Calculated properties

SrH2 in P63/mmc, #194; r²SCAN; energy separation between the two highest valence bands 1.22 eV